DFT results

crystal  case  theory  result
cubic gallium monoarsenide  interstitial H atom, charge +1, C3v symmetry  RPBE at r²SCAN's lattice  defect bond length d_H-As from a single-k-point calculation in the 64-site supercell 1.550 Å
cubic diamond (carbon)  interstitial H atom complexed with As on a lattice site, charge 0, C3v symmetry  PBEsol at r²SCAN's lattice  hydrogen–arsenic bond distance in the defect center 1.457 Å